Q: What does r2SCAN+U give for cobalt orthogermanate in R3̄m, no. 166?
A: The formation energy is -1.59 eV per atom.

Q: What does HSE06 give for mobile electrons in half-Heusler HoPtSb?
A: The thermopower S with 1e+18 carriers/cm³ at 600 K is -611 uV/K, the thermopower S with 1e+19 carriers/cm³ at 600 K is -425 uV/K, the thermopower S with 1e+20 carriers/cm³ at 600 K is -266 uV/K and the thermopower S with 1e+21 carriers/cm³ at 600 K is -113 uV/K.

Q: What does r²SCAN give for CuMn₄AlSe₈ in F4̄3m, no. 216?
A: The average Cu vibrational frequency ωav is 129 cm^-1, the average Mn vibrational frequency ωav is 170 cm^-1, the average Al vibrational frequency ωav is 281 cm^-1 and the average Se vibrational frequency ωav is 134 cm^-1.

Q: What does r2SCAN + spin-orbit coupling give for holes in CoGeS in P21/c (remark: The undoped crystal's own electrons and holes change the coefficient by 10 μV/K or more up to 10¹⁸ per cm³ at 300 K, up to 10²⁰ at 600 K and up to 10²⁰ at 900 K, and the second set's often at heavier doping and lower temperature too. Those values hang on the gap, and on giving electrons and holes the same relaxation time. r2SCAN usually makes a gap too narrow. HSE06 gives these bands a gap of 0.39 eV)?
A: The thermopower S with 1e+18 carriers/cm³ at 600 K is 151 uV/K, the thermopower S with 1e+19 carriers/cm³ at 600 K is 174 uV/K, the thermopower S with 1e+20 carriers/cm³ at 600 K is 222 uV/K and the thermopower S with 1e+21 carriers/cm³ at 600 K is 97 uV/K.